Simulation summary

| formula | symmetry | case | functional | remark | result |
|---|---|---|---|---|---|
| Co at the Σ5 (210)[001] symmetric tilt grain boundary in fcc Rh | - | substituting for Rh, 6.19 solute atoms per nm² | r2SCAN meta-GGA | - | shortest cobalt-rhodium distance 2.29 Å; Bader charge on the cobalt solute 0.43 e; extra boundary-normal displacement of the grains compared with the clean boundary (positive = expansion) -0.21 Å; Co solute magnetic moment 2.14 μ_B |
| the gas-phase dissociative electron attachment e⁻ + YOF → YO⁻ + F | - | - | PBE0-D3(BJ)//ωB97X-D3(BJ) | not checked against measurements | thermodynamic threshold (T = 0 K) 4.60 eV |
| Ru(0001)/β-Si3N4(0001) CSL heterointerface containing P | - | most stable site, one solute atom per 1.58 nm², matched at 25:3 surface cells, rotated by 30°, Si3N4 strained by 2.6% and 2.6% | r2SCAN meta-GGA | an idealized interface, with no sites tried inside the Si3N4 | distance between the phosphorus solute and its closest ruthenium neighbor 2.43 Å; distance between the phosphorus solute and its closest nitrogen neighbor 3.33 Å; Bader charge on the P solute atom -0.28 e; Voronoi volume of the P solute 14.5 Å3 |
| α-Al2O3 | R-3c | Mg on Al's site, charge 0, spin 1/2, about C1 symmetry, nucleus: Al with 6 O at 1.83 to 2.05 Å, 2.05 Å from the atom with the most spin | r2SCAN on HSE06 geometries | - | quadrupole coupling constant CQ(²⁷Al) 2.89 MHz; Voronoi spin population of the atom -0.005 electrons |
| gaseous RuH(OSi(OH)3)(cymene) | - | cymene: p-cymene | ωB97X-D3(BJ) | - | dipole moment μ 3.96 D |
| substitutional O on one Si site 6.1 Å below the Si-terminated CoSi2(111) surface | - | O relaxes off the site | r2SCAN+rVV10 on rescaled rev-vdW-DF2 geometries | the same calculation in rev-vdW-DF2 missed its lab check on pure metals; the thin clean slab is slightly more stable with its upper planes slid; in this small cell a structure with slid planes lies lower | substitution energy of O for Si (O referenced to gas-phase H2O minus H2, Si to solid Si) 3.11 eV |
| gas-phase reaction AlH2(CH3) → Al(CH3) + H2 | - | - | transition-state theory on CCSD(T)//PBE0-D3(BJ) with Lindemann falloff | the same calculation in ωB97M-V missed its lab check on main-group rates | log10(k/s⁻¹) at 300 °C and 100 Pa N2 -12.7 |
| one O2 molecule on freestanding O-doped porous monolayer h-BN (one N and the three adjacent atoms removed, O substituting for the 6 rim atoms) | - | - | HSE06-D3(BJ) on r2SCAN+rVV10 geometries | r2SCAN+rVV10 missed its lab check on the few such cases measured | E(physisorbed system) − E(clean surface) − E(free adsorbate) -0.089 eV |
| W-for-Ru substitution in amorphous Ru72B28 | - | mean over sites | RPBE on r2SCAN geometries | the same calculation in r2SCAN missed its lab check; a learned potential made the glass; other atoms move most in some hops; sites were chosen for an easy hop of the host's atom | ΔEa vs Ru self-diffusion, vacancy hop (barrier difference − binding) -0.01 eV |
| α-quartz SiO2 | P3221 | vacancy of O next to a vacancy of O, charge 0, atom: Si with 3 O at 1.63 to 1.64 Å and 1 Si at 2.40 Å, 1.4 Å from the defect | r2SCAN ΔSCF | such values missed their lab check; the frozen core may make Si's shifts 10 to 20% too large | change in silicon 2p binding energy from its perfect-crystal value -0.68 eV; initial-state contribution to the Si 2p core-level shift relative to the perfect crystal -0.19 eV; core-hole screening component of the silicon 2p XPS chemical shift vs. the defect-free crystal -0.49 eV |
| a vacancy of O at the 180° domain wall on (100) in polar orthorhombic (Pca21) Hf0.5Zr0.5O2 | - | with the tetragonal pattern kept and the polar layers in register, cations ordered in planes that alternate along c, charge 0, defect at (0.25, 0.75, 0.25) of the non-polar parent's cell, 3-fold O site, one defect per 51 Å² of wall, wall moving with oxygen staying in its cation tetrahedron | r2SCAN+rVV10 | not checked against measurements; depends on the cell's width | Eb of the pristine domain wall (same wall area) 0.281 eV |
| gas-phase reaction SiF3(NEt2) → SiHF3 + EtN=CHMe | - | - | transition-state theory on CCSD(T)//PBE0-D3(BJ) | not checked against measurements | base-10 logarithm of the high-pressure limiting rate constant (in s⁻¹) at 200 °C -21.1; base-10 logarithm of the high-pressure limiting rate constant (in s⁻¹) at 300 °C -15.1; base-10 logarithm of the high-pressure limiting rate constant (in s⁻¹) at 400 °C -10.9 |